Calculated properties

Crystal	Symmetry	System	Theory	Remark	Result	measured
Bi3InS6	R3m	-	r2SCAN+D3(BJ)	-	mean electron mass 0.24 electron masses	-
Pt2Co5NiGe4 (platinum cobalt nickel germanide)	Fmm2, no. 42	-	PBEsol	-	density of states within about 0.4 eV of the Fermi level 0.998 states/eV per atom; spin polarisation near the Fermi level -56.70 %; highest zone-centre vibration of the computed cell 343.5 cm⁻¹; largest spin moment on one atom 1.093 μB; energy of mixing from PtNi3Ge2 and PtCo3Ge2 in the P4mm structure 9.211 meV/atom	-
zinc-blende CuBr	-	at 1.5 GPa	HSE06	-	lattice constant a 5.673 Å; density 5.218 g/cm³; mean distance to the nearest neighbour 2.457 Å; shortest distance from Br to its first shell of neighbours 2.457 Å; longest distance from Br to its first shell of neighbours 2.457 Å; change in volume -3.577 %	CuBr (sphalerite, F-43m) at ambient pressure: a = 5.692 Å (300 K); CuBr (γ, F-43m) at ambient pressure: density = 5.132 g/cm³ (289 K, pycnometry)
AlGa4P2N2Sb	Imm2, no. 44	-	r2SCAN-L	doubtful: the cell and its end members may not have kept one structure	energy of mixing from Ga4AlP4Sb and Ga4AlN4Sb in the Imm2 structure 58.28 meV/atom	-
Pb3CGe2	I-4m2, no. 119	-	r²SCAN	-	density 7.924 g/cm³; mean distance to the nearest neighbour 2.563 Å; lattice constant a 4.225 Å; lattice constant c 18.29 Å; mean distance from the Pb site to its first shell of neighbours 2.563 Å	-
Zr6GaAl	P-6m2	-	r²SCAN	-	resistivity at 300 K 62.6 μΩ cm	-
intermetallic TaPt	Amm2, no. 38	-	r²SCAN	-	volume 16.5 Å³ per atom	-
Ba2AuSb (barium gold antimonide)	R-3m, no. 166	-	PET-OMAD-S (machine-learned potential)	-	energy of formation -0.88 eV per atom	-
K2GeBr4	C2/m, no. 12	-0.5% biaxial strain in the (001) plane	B3PW91	-	calculated smallest direct gap 3.818 eV	-
Pb4ZnCuO6 (lead zinc copper oxide)	C2/m, no. 12	-	HSE06	-	calculated band gap 0.87 eV	-
MgB2C2	Pnnm, no. 58	-	SOGGA	-	energy of formation -0.10 eV per atom	-
Li4IClBr2	I-4, no. 82	-	r2SCAN+D3(BJ)-ATM	-	mean electronic relative permittivity 2.758; long-wavelength refractive index (mean over directions) 1.661; birefringence (extraordinary less ordinary index) 0.000	-